Crystal  Case  Theory  TS bond length of the longer of the two C–Ru bonds that are cleaved [Å]  Lower bound on the imaginary vibrational wavenumber of the transition state [cm-1]
Ru(0001) clean surface  reaction Cl* + SiMe3* → SiMe3Cl (ligand's removal by a reducing agent's fragment; following SiMe3Cl → SiMe3* + Cl*; the grafted Si is bonded to three Ru of the surface), 1.01 nm² cell  r2SCAN+rVV10  4.50  156